First-principles data

Compound & Space group & Case & Theory & Remark & Result \\
\hline
ordered Mg0.5Zn0.5Se & P-4m2 & - & r²SCAN & - & computed minimum direct band gap 2.42 eV \\
V3Cr2B6 & Cmmm & (151) surface, no spin & GGA-PBEsol & - & γ_surf 3.46 J/m2 \\
BaAs2 & Pc & - & r2SCAN+rVV10 & - & calculated density 5.40 g/cm^3; energy relative to competing phases -3 meV per atom; cohesion energy 3.77 eV/atom \\
MgCoSiO4 & Pnma & - & Boltzmann equation in r2SCAN+U & - & relative contribution of phonon coherences to the lattice thermal conductivity at 300 K (BTE, r2SCAN+U) 7.00 %; mean fractional linewidth ⟨Γ/ω⟩ at T = 300 K from the r2SCAN+U phonon Boltzmann equation 1.60 % \\
Ba3TaAs3O & Pnma & - & Boltzmann equation in r2SCAN+rVV10 & - & fractional contribution of intermode tunnelling to κ_ph at T = 300 K from the phonon Boltzmann equation in r2SCAN 6.48 %; κ_L anisotropy (max/min) at 300 K from the r²SCAN phonon BTE 2.33; lowest principal lattice thermal conductivity at 300 K from the phonon Boltzmann equation with r2SCAN force constants 1.13 W/mK; average phonon linewidth-to-frequency ratio at 300 K from the Boltzmann transport equation with r2SCAN 1.27 %; average lattice thermal conductivity at 300 K from the Boltzmann transport equation with r2SCAN 2.00 W/mK \\
Ca2CuCoN2 & Pmmm & - & r²SCAN & - & phonon mean free path at which the normalized cumulative κ_L reaches 0.5 (BTE with r2SCAN, T = 300 K) 22.8 nm; Γ_4ph/Γ_total of heat-carrying phonons at 300 K (r2SCAN, BTE) 10.8 % \\
MgPd2 & Pnma & - & r2SCAN+rVV10 & - & E_f -0.57 eV/atom \\
silver sulfite & P2_1/c & (102) surface & r²SCAN & - & γ_surf 0.28 J/m2 \\
Cd2Sn2SbP3 & C2 & (20-1) surface & r²SCAN & may be polar & γ_surf 0.65 J/m2 \\
LaRuSi & P4/nmm & - & isotropic Eliashberg theory in r2SCAN & - & superconducting critical temperature T_c (isotropic Migdal–Eliashberg, r2SCAN) 0.9 K \\
La2B3C2 & Cmmm & (101) surface & r²SCAN & - & work function Φ 2.51 eV \\
La4BiSe3 & Pmmm & - & phonons alone in r2SCAN, at 300 K & - & r2SCAN electron mean free path at 300 K 5.3 nm \\